Compound  Space group  System  Functional  Remark  Result
HfSiO4  I41/amd  F on O's site next to La on Hf's site, charge -1, spin 1/2, about Cs symmetry, nucleus: La with 7 O at 2.31 to 2.46 Å and 1 F at 2.42 Å, part of the defect, 4.18 Å from the atom with the most spin  HSE  this charge is never the stable one  spin density integrated over the atom's Voronoi cell 0.000 electrons
monoclinic hafnium oxide  -  barium–tin defect pair (Ba(Hf)–Sn(Hf)), charge -2, atom: O with 1 Sn at 1.95 Å, 1 Hf at 2.02 Å and 1 Ba at 2.39 Å, 1.9 Å from the defect  r²SCAN  -  O Bader charge q (ground state) -1.30 e; O Bader charge variation ΔQ with respect to the perfect lattice -0.01 e
SiH3 adsorbed on Si-terminated MnP-type RhSi(011) (axes b < a < c) precovered with 12.6 Si per nm²  -  1.58 nm² cell  rev-vdW-DF2  this method missed its lab check on clean surfaces; the search may have missed a lower arrangement of the layer  reaction energy of formation from gaseous SiH4 and gaseous H2 -0.66 eV
interstitial C atom close to the interface between Al2O3 and 4H-SiC(0001)  -  d = 0.5 Å into a-Al2O3, interface 2 (4H-SiC C face, (000-1)), 1C+3Si bonded at charge +2, 2Al+1C+1Si bonded at charge -4  TASK  one site in one model; includes a wider rearrangement of the stack; involves a charge that breaks a bond of the interface's own; the defect moves or rebonds away from this site; not converged with the cell's size; the same calculation in HSE06 missed its lab check  U_eff = E(q+1) + E(q−1) − 2E(q) at q = -3 -0.06 eV
atomic N adsorbed on Ir(111) precovered with 1.9 hfac per nm²  -  1.61 nm² cell, hfac: hexafluoroacetylacetonate  r²SCAN+rVV10//rev-vdW-DF2  the same calculation in rev-vdW-DF2 missed its lab check on clean surfaces  reaction energy of formation from gaseous NH3 and gaseous H2 0.61 eV
Ti_W in a-Ni55W45  -  unweighted average over sites  r²SCAN  a learned potential made the glass  Q_B(Ti) 1.34 e; volume assigned to titanium by Bader partitioning of the charge density 9.8 Å3; magnetic moment of Ti 0 μ_B; separation of the titanium atom from its closest neighbor 2.47 angstrom
the reaction Sc(MeCp)3* → Sc(MeCp)2* + (MeCp)* on Al/Sc-terminated Al3Sc(111) precovered with 10.3 Sc per nm²  -  2.03 nm² cell  RPBE//rev-vdW-DF2  a lower path, on which other bonds change too, may exist; no saddle, as the path falls straight to the products; a reactant or product has no intact minimum  top of the proposed energy profile, with the gas-phase reactant as the zero of energy -1.21 eV
nitrogen on the oxygen site near the interface of a-Al2O3 on a-In3GaZn2O8  -  interface 1, depth 6.9 Å into a-In3GaZn2O8, CN(Ga) = 1, CN(In) = 1, CN(Zn) = 2  HSE  one site in one model; its depth differs with its charge  total spin moment in charge state +4 1 μ_B; shortest bond length of the N atom, to O, charge state +4 1.316 angstrom; IAO partial charge on N (charge state +4) 0.03 e; maximum Hirshfeld spin moment on a single atom (N), charge state +4 0.57 μ_B
MoSi2 (molybdenum disilicide)  P6_222, #180  C40-type structure, fully relaxed shear deformation in the (11-21)[1-100] system  r²SCAN  treated as a metal, though r2SCAN gives it a small gap  strain energy at 1.4% shear strain 1.5 meV/atom; strain energy at 3.5% shear strain 9.1 meV/atom; strain energy at 7% shear strain 35.8 meV/atom; strain energy at 10.5% shear strain 78.4 meV/atom; strain energy at 14% shear strain 133.8 meV/atom; strain energy at 17.5% shear strain 198.3 meV/atom
α-cristobalite SiO2(101) with 4.9 single silanols per nm²  -  band of the bend of OH bonded to Si (the lower in wavenumber of 2 such; one mode per cell) at the reacting site before the step O-Ru(C5H5)* + H2O → O-Ru(OH)* + CpH (earlier: RuCp2 binds at O-H and loses Cp as CpH), 1.6 nm² cell  r²SCAN+rVV10  not checked against measurements  surface-normal component of the infrared intensity per cell 2.6 km/mol
reactant complex (RC) of the protolysis AlH(CH3)F(g) + HF(g) → AlHF2(g) + CH4(g)  -  2S+1 = 1  PW6B95-D3(BJ)//ωB97X-D3(BJ)  not checked against measurements  ΔH(298 K) relative to separated reactants -48.0 kJ/mol
Cu (copper)  Fm-3m, #225  ordered alloy with magnesium at a site fraction x = 1/16 on the copper sublattice, neutral Cu15Mg cell of space group Im-3m, uniaxial tension along [110], other stress components relaxed  r²SCAN  -  strain energy at 8.1% tensile strain 19.1 meV/atom; strain energy at 8.8% tensile strain 21.0 meV/atom; strain energy at 10% tensile strain 24.4 meV/atom
amorphous In-Ga-Zn oxide (In:Ga:Zn = 4:1:1)  -  H atom (neighbours In at 1.91 Å (which has 4 O), In at 2.05 Å (5 O); nearest O at 2.70 and 2.85 Å) at an O vacancy holding one H (charge 0; as H on metal; the missing O was bonded to 3 In; nearest metals In at 1.9 Å, In at 2.3 Å, In at 2.8 Å, In at 3.1 Å and Ga at 3.1 Å)  HSE06 on r²SCAN geometries  a learned potential made the glass; the structure isn't a minimum in HSE06; this form is never the stable one in HSE06  local s spin magnetization inside the PAW sphere 0.004 electrons
O vacancy decorated with 2 F atoms near the amorphous Hf0.5Zr0.5O2/amorphous SiO2 interface  -  distance from interface 1 into the amorphous Hf0.5Zr0.5O2: 1.2 Å  r²SCAN  one site in one model; a nearby site is lower; a lower state of another sort isn't counted; a lower structure may be missing; includes a wider rearrangement of the stack; not checked against measurements  passivation energy with respect to molecular F2 for E_F at midgap of amorphous Hf0.5Zr0.5O2 (exothermic < 0) -8.85 eV; reaction energy of defect + 2 HF → passivated defect + H2 (negative if exothermic), Fermi level at mid-gap of amorphous Hf0.5Zr0.5O2 -3.22 eV
monoclinic ZrO2  P21/c  Si on Zr's site next to a vacancy of O, charge -1, spin 1/2, on the O site with 3 Zr at a mean 2.09 Å, about C1 symmetry, nucleus: Zr with 6 O at 2.03 to 2.31 Å and 1 Si at 2.77 Å, 2.77 Å from the atom with the most spin  HSE  -  f component of the site's PAW-sphere spin magnetisation 0.001 electrons
OsAl  Pm-3m, #221  vacancy-mediated indium diffusion, occupying the Os lattice site, associated with a missing Os atom  r²SCAN  -  Bader charge on In at the saddle point -0.17 e; m_In at the TS 0 μ_B; defect relaxation volume in the saddle-point configuration 10.1 Å3; shortest In–Al separation in the transition-state geometry 2.75 angstrom; shortest In–Os separation in the transition-state geometry 2.90 angstrom
hydrogen-passivated (2×1) reconstruction of the silicon (001) surface, outside the reaction site  -  reaction Ge2H5* → GeH* + GeH4(g) (elimination from an adsorbed fragment; the group's GeH3 leaves with one of its own H atoms) at the two atoms of one dimer (Ge-Ge2H5 and Ge-H), in-plane supercell area 2.36 nm²  transition-state theory on rev-vdW-DF2//r²SCAN+rVV10  not checked against measurements; the products lie above the transition state  log k (base 10, s⁻¹) relative to the beginning of the reaction pathway, T = 400 °C 3.2; log k (base 10, s⁻¹) relative to the beginning of the reaction pathway, T = 600 °C 5.5; log k (base 10, s⁻¹) relative to the beginning of the reaction pathway, T = 800 °C 6.9; log k (base 10, s⁻¹) relative to the beginning of the reaction pathway, T = 1000 °C 7.9
Nb2N (diniobium nitride)  P-31m, #162  vacancy-mediated palladium diffusion, occupying the Nb lattice site, associated with a missing Nb atom  optB86b-vdW on r²SCAN geometries  not checked against measurements  solute–vacancy binding enthalpy at 0 K (positive when the pair is bound) 0.27 eV
a-InGaZnO (In:Ga:Zn = 1:1:2)  -  O atom (bonded to 1 Ga and 2 Zn at 1.82 to 1.93 Å), pristine, quenched model 7  LAK on r²SCAN geometries  such values missed their lab check; a learned potential made the glass  C_Q(¹⁷O) 4.79 MHz
one lead atom on free-standing monolayer 1H-WS2 with oxygen in place of one sulfur of the upper face  -  as-landed position, atom supplied from below  r²SCAN+rVV10  this method missed its lab check  height above the mid-plane of the sheet -4.31 angstrom
polar orthorhombic HfO2 (space group Pca2_1) with 6.25% of the cations replaced by Sc and 6.25% by V  -  zero stress, one Hf28Sc2V2O64 special quasirandom structure (SQS)  r²SCAN  not checked against measurements  mean high-frequency relative permittivity 4.92
gaseous Cu(OH)(iPr-amd)⁻  -  singlet, rearranged, anion of: (N,N'-diisopropylacetamidinato)(hydroxo)copper  ωB97X-D3(BJ)  -  Cu–O distance 1.836 angstrom; smallest Cu–N separation 1.895 angstrom
a-InGaZnO (In:Ga:Zn = 1:4:1)  -  O atom (bonded to 1 Ga and 2 Zn; 3.41 Å from the defect) at an O vacancy (charge 0; the missing O was bonded to 3 Ga; nearest metals Ga at 1.2 Å, Ga at 1.7 Å, Ga at 3.0 Å, Zn at 3.1 Å and Ga at 3.5 Å)  r²SCAN  not checked against measurements; a learned potential made the glass; with the core hole its sign may differ  O 1s BE shift (initial state only) vs. mean O BE of the defect-free film -0.39 eV; defect-induced initial-state shift in the O 1s binding energy of the same atom -0.02 eV
the gas-phase protolysis RuH2(PF3)4 + HCl → RuHCl(PF3)4 + H2  -  -  PW6B95-D3(BJ)//ωB97X-D3(BJ)  the same calculation in ωB97M-V missed its lab check on transition metals' reaction enthalpies  ΔH_r(T = 298 K) -19.6 kJ/mol